We ran r2SCAN on HSE06 geometries on the Be_Ga-Mn_Ga associate in wurtzite GaN (charge -1, spin 2, about Cs symmetry, nucleus: Ga with 4 N at 1.94 to 1.97 Å, 3.1 Å from the atom with the most spin, mean of 2 alike) (remark: the isotropic part lacks core polarization; in a test radical the isotropic part was over 25% off the all-electron value) and found that its ⁶⁹Ga isotropic hyperfine coupling is 26.1 MHz and its Ga-69 dipolar hyperfine constant A_dip (A∥ = A_iso + 2A_dip) is 1.10 MHz.